- MnZn3Te4 (space group P-42m), Cu substituting for Zn (site 2 of 2), 1 in 12: HSE06 calculated widest gap in the density of states around EF 1.958 eV, calculated HOMO-LUMO gap 0.000 eV, M_tot per cell 1 Bohr magnetons, largest single-site spin moment (m_max) 4.415 Bohr magnetons
- Mg3CdSn2O8 (space group Imm2), neutral Cd-on-Mg antisite (6-fold site), 28-atom cell: r2SCAN calculated widest gap in the density of states around EF 1.867 eV, calculated HOMO-LUMO gap 1.867 eV
- Pb3O4 (space group Pbam): ωB97X calculated widest gap in the density of states around EF 6.472 eV, calculated HOMO-LUMO gap 6.472 eV; vs measured: Pb3O4 (red lead, P42/mbc): band gap = 2.25 eV
- Ca4GeSe5 (space group I4): HSE06 calculated widest gap in the density of states around EF 2.854 eV, calculated HOMO-LUMO gap 2.854 eV
- H6AsNO4 (space group I-42d), W_{As} center, substituted fraction x = 1/4: r2SCAN+D3(BJ) calculated widest gap in the density of states around EF 3.263 eV, calculated HOMO-LUMO gap 0.613 eV
- MgPb2S2Se (space group I4/mmm), As substituting for Se, 1 in 5: PBEsol calculated widest gap in the density of states around EF 0.714 eV, calculated HOMO-LUMO gap 0.000 eV
- Cd8SSeTe6 (space group Cm), neutral V_{Te} center (site 5 of 6), calculated in a cell of 32 atoms: evGW0@PBEsol calculated widest gap in the density of states around EF 1.175 eV, calculated HOMO-LUMO gap 1.175 eV
- Ge2Si (space group Cm), neutral Ge_{Si} center (site 1 of 4), calculated in a cell of 72 atoms: HSE06 calculated widest gap in the density of states around EF 0.797 eV, calculated HOMO-LUMO gap 0.797 eV